{"compound": "β-ZrSi", "space_group": "Cmcm, No. 63", "system": "(010) single crystal, in-plane transport perpendicular to [001], fully diffuse surface scattering (p = 0)", "method": "r²SCAN + a Boltzmann size-effect model", "remark": "not checked against measurements; its bulk resistivity comes from a calculation that missed its lab check", "thin-film resistivity at 295 K and 5 nm thickness [micro-ohm cm]": 33.4, "thin-film resistivity at 295 K and 10 nm thickness [micro-ohm cm]": 24.6, "thin-film resistivity at 295 K and 20 nm thickness [micro-ohm cm]": 19.6}
{"compound": "3C-SiC", "space_group": "F-43m", "system": "Li on C's site, charge +3, Li relaxed off the site, like an interstitial beside a vacancy, no free-carrier scattering, 1e20 defects/cm³", "method": "PBEsol (partly with r²SCAN force constants) + T-matrix and Boltzmann transport", "remark": "the same calculation in r2SCAN missed its lab check on dopants that give free carriers; the defect's scattering is probably a little low; may not be converged in the phonon mesh; from a small supercell, whose images affect the defect strongly", "lattice thermal conductivity κL at 200 K [W/m·K]": 280, "lattice thermal conductivity κL at 400 K [W/m·K]": 149, "lattice thermal conductivity κL at 600 K [W/m·K]": 106}
{"compound": "reaction Rh(CH2CHCHCH2)(Cp)* + O* → Rh(cyclo[CCHCHCHCH])(CH2CHCHCH2)* + OH* on Rh(111)", "method": "rev-vdW-DF2", "remark": "this method puts whole depositions too far uphill", "reaction energy with each species adsorbed separately [eV]": -0.57}
{"compound": "non-crystalline In–Ga–Zn oxide with [In]:[Ga]:[Zn] = 3:1:2", "system": "O atom (bonded to 1 In, 1 Ga and 2 Zn at 1.83 to 2.52 Å), non-defective cell, melt-quench realization 4", "method": "r²SCAN", "remark": "such values missed their lab check; a learned potential made the glass", "¹⁷O C_Q [MHz]": 2.62, "ηQ": 0.60}
{"compound": "hexagonal GaN", "system": "Mg_Ga-V_Ga associate, charge -1, spin 3/2, about C1 symmetry, nucleus: Ga with 4 N at 1.89 to 1.97 Å, 1.89 Å from the atom with the most spin", "method": "DD-PBE0 on HSE06 geometries", "remark": "the isotropic part lacks core polarization", "Fermi contact term for ⁶⁹Ga [MHz]": -34.5, "⁶⁹Ga anisotropic hyperfine parameter b (A∥ = a + 2b) [MHz]": 0.49}
{"compound": "N_O at the 180° (11-20) DW in R3c-LiNbO3", "system": "Y wall, defect charge -1 e, site (0.875, 0.25, 0.625) of the paraelectric rhombohedral parent cell, A_wall = 82 Å² per defect", "method": "r²SCAN+rVV10", "remark": "not checked against measurements; uncorrected for its images' field, which can attract the wall", "defect-to-DW binding energy (positive means attraction) [eV]": 0.083, "magnitude of ΔE between the domains on either side of the wall [eV]": 0.000}
{"compound": "surface reaction MoBr2_ads → MoBr_ads + Br_ads on single-crystal Mo(110)", "method": "optB88-vdW//rev-vdW-DF2", "remark": "this method puts whole depositions too far uphill", "reaction energy with each species adsorbed separately [eV]": -0.06}
{"compound": "HfO2/SiO2 on Si0.5Ge0.5(001) strained to Si", "system": "mean line of the regular Si atoms inside the Si0.5Ge0.5 in a stack", "method": "PBEsol ΔSCF on HSE06 geometries", "remark": "one small model of the interface; the alloy is an ordered stand-in", "Si 2p BE referenced to the Si0.5Ge0.5 VBM (calibrated to a single experimental peak) [eV]": 100.09}